{"formula": "SnGaBiTe", "sg": "R3m, no. 160", "case": "neutral Ga-on-Bi antisite defect, 28-site supercell", "xc": "r2SCAN+rVV10", "density of states within about 0.4 eV of the Fermi level [states/eV per atom]": 0.104}
{"formula": "La2Pd6Ga", "sg": "C2/m", "xc": "DFT-LDA", "density of states within about 0.4 eV of the Fermi level [states/eV per atom]": 0.390}
{"formula": "In₅PdY₃", "sg": "P31m, no. 157", "case": "neutral In-on-Y antisite defect, 27-site supercell", "xc": "GGA-PBEsol", "density of states within about 0.4 eV of the Fermi level [states/eV per atom]": 0.382}
{"formula": "monoclinic EuPO₄", "xc": "r²SCAN", "density of states within about 0.4 eV of the Fermi level [states/eV per atom]": 0.309, "spin polarisation near the Fermi level [%]": 85.30, "largest spin moment on one atom [μB]": 6.063}
{"formula": "InAgCa₂", "sg": "Fm-3m, no. 225", "case": "neutral In-on-Ag antisite defect, 32-site supercell", "xc": "GGA-PBEsol", "density of states within about 0.4 eV of the Fermi level [states/eV per atom]": 0.600}
{"formula": "AlGa₃N₃As", "sg": "Cm, no. 8", "case": "neutral N-on-As antisite defect, 32-site supercell", "xc": "r²SCAN", "density of states within about 0.4 eV of the Fermi level [states/eV per atom]": 0.037}
{"formula": "Os₂U", "sg": "P6₃/mmc, no. 194", "case": "La-on-U substitution, 25% La doping", "xc": "r²SCAN", "remark": "doubtful: the cell isn't fully relaxed", "density of states within about 0.4 eV of the Fermi level [states/eV per atom]": 1.275, "spin polarisation near the Fermi level [%]": 26.44, "net spin moment of the cell [μB]": 4.426, "largest spin moment on one atom [μB]": 1.930}
{"formula": "Sn₅Ge₇", "sg": "Cm, no. 8", "case": "Tl-on-Sn substitution (site 2 of 5), substitution level 1/10", "xc": "PBEsol+D3", "density of states within about 0.4 eV of the Fermi level [states/eV per atom]": 0.161}
{"formula": "Ta₂HfN", "sg": "P4/nmm, no. 129", "case": "Sn-on-Hf substitution, substitution level 1/8", "xc": "DFT-LDA", "density of states within about 0.4 eV of the Fermi level [states/eV per atom]": 0.699}
{"formula": "Al₂Cu₃Y", "sg": "Cmmm, no. 65", "case": "La-on-Y substitution, substitution level 1/6", "xc": "GGA-PBEsol", "density of states within about 0.4 eV of the Fermi level [states/eV per atom]": 0.408}
{"formula": "Rh5GaS8", "sg": "F222", "case": "Se substituting for S (next to 1 Ga and 3 Rh), 1 in 16", "xc": "HSE", "density of states within about 0.4 eV of the Fermi level [states/eV per atom]": 0.060}
{"formula": "NiMn₃Ta₂", "sg": "R-3m, no. 166", "xc": "r²SCAN", "density of states within about 0.4 eV of the Fermi level [states/eV per atom]": 0.861}